Calculated properties

RbKCl2 (110) surface (Fm-3m), 5.4 Å thick
functional: PET-OMAD-S+D3(BJ) (machine-learned potential)
specific surface energy: 0.36 J/m^2

ZrPo (10-10) surface (P63/mmc), 16.3 Å thick
functional: BEEF-vdW
density of states within about 0.2 eV of the Fermi energy: 0.684 states/eV per atom

NiAs-type AlAs (P63/mmc), Ge substituting for As, 1 in 36
functional: LDA
remark: doubtful: it includes the strain energy of another functional's geometry
substitution energy: 1.11 eV

Hf3Ti2C2N3 (010) surface (Imm2), 4.5 Å thick
functional: HSE12
computed band-gap energy: 0.00 eV